DFT results

NaNpF4 (I41/amd) by HSE06 => computed bandgap energy 3.47 eV
MgTi$_{2}$O$_{4}$ (P2$_{1}$) by HSE06 => computed bandgap energy 2.12 eV
Cr$_{3}$SeI$_{7}$ (P3m1) by r2SCAN+U+rVV10 => computed bandgap energy 0.76 eV
Sc$_{3}$TeCl$_{7}$ (P3m1) by HSE06 => computed bandgap energy 3.20 eV
Cd$_{2}$TiO$_{4}$ (Fd$\bar{3}$m) by HSE06 => computed bandgap energy 3.93 eV
K$_{3}$PtH$_{5}$ (P4/mbm) by HSE06 => computed bandgap energy 4.16 eV
Sr$_{4}$PtAu (P4/mmm) by r2SCAN => computed bandgap energy 0.00 eV
ordered Rb$_{0.5}$K$_{0.5}$F$_{3}$ (C2/m) by HSE06 => computed bandgap energy 2.77 eV
Li$_{3}$Ca$_{2}$PtO$_{6}$ (C2/m) by HSE06 => computed bandgap energy 1.08 eV
TiVTe$_{4}$ (C2/m) by HSE06 => computed bandgap energy 0.00 eV
PbTcO$_{4}$Cl (Pmn2$_{1}$) by HSE06 => computed bandgap energy 3.74 eV
Eu$_{3}$InO (Pm$\bar{3}$m) by r2SCAN+rVV10 => computed bandgap energy 0.00 eV
TiZn$_{7}$ (Fm$\bar{3}$m) by r2SCAN => computed bandgap energy 0.00 eV
RhPS (Pca2$_{1}$) by HSE06 => computed bandgap energy 2.19 eV
RbBeSnBr5 (C2/c) by r2SCAN+rVV10 => computed bandgap energy 2.58 eV
Y$_{3}$Co$_{11}$B$_{4}$ (P6/mmm) by r2SCAN => computed bandgap energy 0.00 eV
Ti$_{4}$NbNi$_{5}$Sn$_{5}$ (R3m) by r2SCAN => computed bandgap energy 0.00 eV
KLi$_{2}$Cu$_{3}$As$_{2}$ (R$\bar{3}$m) by r2SCAN => computed bandgap energy 0.39 eV
Ba2CdTe2F2 (P-4m2) by HSE06 => computed bandgap energy 2.61 eV
PtCrPaO$_{6}$ (P$\bar{3}$1c) by HSE06 => computed bandgap energy 3.27 eV
Cs$_{2}$VBr$_{4}$F$_{2}$ (C2/m) by HSE06 => computed bandgap energy 2.42 eV
Na2In2TeS3 (C2) by HSE06 => computed bandgap energy 2.73 eV
AuSc$_{4}$Se$_{3}$ (P2/c) by HSE06 => computed bandgap energy 0.00 eV
Cs$_{3}$Pr$_{2}$NdSe$_{6}$ (C2/m) by HSE06 (remark: 4f levels left out) => computed bandgap energy 2.57 eV
SrPt3Si2 (P63/mmc) by HSE06 => computed bandgap energy 0.00 eV
BaSnS$_{2}$ (Pnma) by HSE06 => computed bandgap energy 1.90 eV [experiment: BaSnS2 (monoclinic, P21/c): band gap = 2.4 eV]
BaAgSeBr (R-3m) by HSE06 => computed bandgap energy 2.49 eV
Cs$_{4}$H$_{2}$ClF (Imma) by HSE06 => computed bandgap energy 4.24 eV
Ba$_{6}$Y$_{2}$Fe$_{4}$O$_{15}$ (P2/c) by HSE06 => computed bandgap energy 4.07 eV
Cs$_{3}$CrH$_{6}$ (Fm$\bar{3}$m) by HSE06 => computed bandgap energy 4.41 eV
Sr$_{2}$CaSnTe$_{4}$ (P2/m) by HSE06 => computed bandgap energy 2.27 eV
Ba$_{2}$MoO$_{5}$ (Pna2$_{1}$) by GW (G₀W₀@r2SCAN) => computed bandgap energy 4.61 eV